Within DFT-r2SCAN, an O atom (bonded to 2 Ga and 1 Zn; 3.58 Å from the defect) at an O vacancy holding two H (charge 0; as two H on metals; the missing O was bonded to 3 In and 1 Zn; nearest metals In at 2.1 Å, In at 2.3 Å, Zn at 2.3 Å, In at 2.4 Å and Zn at 2.9 Å) in non-crystalline InGaZnO4 (remark: not checked against measurements; a learned potential made the glass; includes a lasting rearrangement of the glass; with the core hole its sign may differ) is found to have an initial-state O 1s binding-energy shift (relative to its element's mean in the defect-free film) of -0.58 eV and an initial-state O 1s binding-energy shift (relative to the same atom without the defect) of 0.01 eV.